DFT results

- H1 Ta1 Te2 (R3m): r2SCAN+D3(BJ) effective mass of electrons 0.43 m0
- Li2 Na1 P1 (Fm-3m): AM05 effective mass of electrons 0.31 m0
- Ca4ZnHg3As4 (P1): HISS effective mass of electrons 0.23 m0
- As1 Mg2 P3 Si2 (C2): DFT-PBEsol effective mass of electrons 0.35 m0
- Pb3ZnS3Te (Pm): HISS effective mass of electrons 0.57 m0
- Cd1 Se2 Te3 Zn4 (R3m): DFT-PBEsol effective mass of electrons 0.08 m0
- Lu2 Mo1 O6 (I-42m): DFT (r2SCAN) effective mass of electrons 2.64 m0
- As1 Br1 Ca3 Cl2 (P4/mmm): vdW-DF2 effective mass of electrons 0.44 m0
- K2SrO2 (P-3m1): mBEEF (remark: doubtful: it relaxed to a cell whose proportions differ from the given one's by over 8%) effective mass of electrons 0.50 m0
- Cu1 S3 Sn1 Y1 (P2_1/m): mTASK effective mass of electrons 0.53 m0
- Cs2 Hg3 S8 Zr2 (P-1): DFT-PBEsol effective mass of electrons 0.41 m0
- Ba2 Cu2 S1 Se1 Te1 (Cm): HLE17 effective mass of electrons 0.57 m0
- K4 S1 Te1 (R-3m): DFT-PBEsol effective mass of electrons 0.32 m0
- As1 O6 Pb1 V1 (P312): hybrid DFT (HSE06) (remark: doubtful) effective mass of electrons 1.26 m0
- LiCa2AgBr6 (R3): DFT (r2SCAN) effective mass of electrons 0.41 m0
- Ag1 S1 Se1 Y1 (Cmm2): DFT (r2SCAN) effective mass of electrons 0.37 m0
- Br1 Ir1 Te1 (P3m1): HSE06+D3(BJ) effective mass of electrons 0.68 m0
- As2 Mg1 O6 (P-31m): DFT-PBEsol effective mass of electrons 0.35 m0
- Ca1 Li2 Na2 P2 (R-3m): DFT (r2SCAN) effective mass of electrons 0.46 m0
- SnHfO3 (P21/m): MS2 (remark: doubtful) effective mass of electrons 1.08 m0
- TlAlPAs (Cc): rev-vdW-DF2 (remark: doubtful: the gap is so narrow that the bands may be inverted) effective mass of electrons 0.03 m0
- Al1 In2 N4 Sc1 (C2/m): DFT-PBEsol effective mass of electrons 0.19 m0
- Al3 B1 In1 P5 (R3m): DFT (r2SCAN) effective mass of electrons 0.19 m0
- Cs1 Cu3 S1 Se1 (P3m1): DFT-PBEsol effective mass of electrons 0.56 m0
- Cs1 K1 Mg4 P4 Rb2 (I4mm): vdW-DF2 effective mass of electrons 0.17 m0
- LiIBr2 (P63/mmc): hybrid DFT (HSE06) effective mass of electrons 0.37 m0
- Na1 O2 Ta1 (P6_3/mmc): DFT-PBEsol effective mass of electrons 2.93 m0
- Ba1 H1 P1 (R3m): r2SCAN-L effective mass of electrons 0.46 m0
- Cd2 Te3 Zn1 (Cmc2_1): r2SCAN+rVV10 effective mass of electrons 0.10 m0
- ZnTlInSnP4 (I-4): DFT (r2SCAN) effective mass of electrons 0.05 m0
- Ba1 Cd2 O4 Tl2 (C2/m): DFT (r2SCAN) effective mass of electrons 0.44 m0
- Mg2PbZnSe4 (I-42m): HISS+SOC effective mass of electrons 0.88 m0